Calculated properties

LAK on r2SCAN geometries run on InGaZnO4 (R3m) with Ge on 4% of the In sites (4.9×10²⁰ cm⁻³), crystal with Ga and Zn in separate layers, periodic array of neutral dopants, at the undoped r2SCAN lattice, no spin-orbit coupling (remark: not checked against measurements) finished: impurity scattering potential for electrons (rms matrix element times cell volume) at q = 0.50 Å⁻¹ and 0.80 eV from the conduction band edge = 79 eV Å³
r2SCAN+rVV10 run on GeSe₂ with an amorphous structure, one CH4 molecule, transition-state structure in one cell's limiting constriction, whose centre lies 2.25 Å from the nearest atom of the undistorted network, shortest contact 2.77 Å from guest H to host Se (remark: a learned potential made the glass) finished: 7th highest harmonic normal-mode frequency of the gas species with the glass network fixed = 1320 1/cm, 8th highest harmonic normal-mode frequency of the gas species with the glass network fixed = 1290 1/cm, 9th highest harmonic normal-mode frequency of the gas species with the glass network fixed = 1290 1/cm, 10th highest harmonic normal-mode frequency of the gas species with the glass network fixed = 270 1/cm, 11th highest harmonic normal-mode frequency of the gas species with the glass network fixed = 260 1/cm, 12th highest harmonic normal-mode frequency of the gas species with the glass network fixed = 220 1/cm